DFT results

amorphous InGaZnO4 with 6.9 OH per nm², band of the bend of OH bonded to two Zn (the lower in wavenumber of 2 such; one mode per cell) at the reacting site after the step O-H* + HfCl4 → O-HfCl3* + HCl, 1.2 nm² cell
functional: PBEsol
remark: not checked against measurements; one small patch, and a learned potential made the glass; the product may have lower forms; rough, from few k-points
IR band intensity per simulation cell (sum over both field directions parallel to the surface): 21 km/mol

β-Si3N4(10-10) with 4.5 NH2/nm² and 4.5 NH/nm², band of the Si-N stretch of NH bonded to Hf and Si (one mode per cell) at the reacting site after the step N-H* + Hf(NMe2)4 → N-Hf(NMe2)3* + HNMe2, 1.3 nm² cell
functional: r2SCAN+rVV10
remark: not checked against measurements; the product may have lower forms
IR band intensity per simulation cell (electric field along the surface normal): 120 km/mol

bare (0001)-oriented Ru, band of the bend of CH bonded to two C and Ru (mixed with the C-C stretch of CH bonded to two C and Ru; the highest in wavenumber of 6 such; 2 modes per cell) at the reacting site before the step C5H5* + H* → CpH (earlier: CpH dissociates at a bond to H), 1.0 nm² cell
functional: rev-vdW-DF2
remark: not checked against measurements
IR band intensity per simulation cell (electric field along the surface normal): 0.1 km/mol

α-cristobalite SiO2(101) surface with 4.9 single silanol groups per nm², band of the Si-O stretch of OH bonded to Si and Zr (one mode per cell) at the reacting site before the step Zr-O-H* + HfCl4 → Zr-O-HfCl3* + HCl (earlier: ZrCl4 binds at O-H and loses Cl as HCl, then H2O replaces the grafted group's Cl with OH, releasing HCl (three times)), 1.6 nm² cell
functional: rev-vdW-DF2
remark: not checked against measurements
IR band intensity per simulation cell (electric field along the surface normal): 14 km/mol